With optB88-vdW, we obtain for ordered Mg₀.₅Zn₀.₅O (P3m1) (+1.5% biaxial (0001) strain at constant perpendicular cell length) (remark: without LO-TO splitting) a highest optical phonon frequency at Γ of 504 cm-1.